We ran r2SCAN+rVV10 on rhombohedral BiSb [R3m, rhombohedral] (no spin) and found that its cell volume per atom is 33.2 Å3/atom.
When rhombohedral Zn₃(BO₃)₂ [R3̄c, rhombohedral] is calculated with r2SCAN, the shear modulus μ is 28 GPa and the Young modulus is 78 GPa.
When hexagonal Tm₈Te [P6̄2m, hexagonal] is calculated with r2SCAN (remark: 4f moments left out), the magnetic moment is 0.00 μ_B/atom.
We ran r2SCAN+U, by a search for non-collinear orders on trigonal MnOs₂O₆ [P3̄1m, trigonal] and found that its total magnetic moment allowing for noncollinear order is 1.14 μB per formula unit.
When chalcopyrite MgGeSb₂ is calculated with r2SCAN, the enthalpy of formation is -0.14 eV per atom.
When Y7B3 [P3] is calculated with r2SCAN, the enthalpy of formation is -0.24 eV per atom.
We ran r2SCAN+U on orthorhombic GaRhZrO₅ [Pbam, orthorhombic] and found that its magnetic moment is 0.00 μ_B/atom.
When trigonal LiMn₃V₂Te₆ [P3̄1m, trigonal] is calculated with r2SCAN+rVV10, the ρ is 6.16 g cm⁻³, the energy relative to the most stable decomposition products is 28 meV/atom, the cohesive energy per atom is 3.69 eV per atom and the D(E_F) is 0.55 per eV per atom.